{"compound": "orthorhombic Sn2HfGeO8", "space_group": "Cmm2", "system": "+1.5% uniaxial strain along [100]", "method": "DFT (r2SCAN)", "theoretical band gap [eV]": 2.65}